First-principles data

[rMS-RPBEl] rhombohedral Nb3Ta4C7 in No. 166: density of electronic states g(E) within roughly 0.4 eV on either side of the Fermi level = 0.331 states/eV per atom
[HSE] Y2AuZn in P4/mmm, Pd substituting for Au, 1 in 8: density of electronic states g(E) within roughly 0.4 eV on either side of the Fermi level = 0.493 states/eV per atom
[GGA-PBEsol] tetragonal Pd2SrAs4 in No. 139: density of electronic states g(E) within roughly 0.4 eV on either side of the Fermi level = 0.365 states/eV per atom, Hill-averaged shear modulus GH = 10.82 GPa, Young's modulus E in the Hill approximation = 31.07 GPa, elastic stiffness c11 = 125.5 GPa, elastic stiffness c12 = 54.34 GPa, elastic stiffness c13 = 61.27 GPa
[SCAN] monoclinic Al4Ga4N7As in No. 8, Hg substitutional on Al (Hg_Al) (site 3 of 4), 25% Hg (remark: doubtful: the k-mesh, or the interpolation on it, may be too coarse): density of electronic states g(E) within roughly 0.4 eV on either side of the Fermi level = 0.141 states/eV per atom
[GGA-PBEsol] β-dichromium nitride, Fe substitutional on Cr (Fe_Cr), 16.7% Fe: density of electronic states g(E) within roughly 0.4 eV on either side of the Fermi level = 1.076 states/eV per atom, spin polarization around the Fermi energy = -9.05 %, total spin moment per cell = 1.371 μB, largest atomic spin magnetic moment = 1.507 μB
[GGA-PBEsol] triclinic Bi2Ba5P in No. 2, Sb substitutional on Bi (Sb_Bi), 1 in 8: density of electronic states g(E) within roughly 0.4 eV on either side of the Fermi level = 0.618 states/eV per atom
[MS-PBEl] orthorhombic In16Hf11Y in No. 65: density of electronic states g(E) within roughly 0.4 eV on either side of the Fermi level = 0.641 states/eV per atom
[DFT-LDA] triclinic Hf8CN5 in No. 1: density of electronic states g(E) within roughly 0.4 eV on either side of the Fermi level = 0.469 states/eV per atom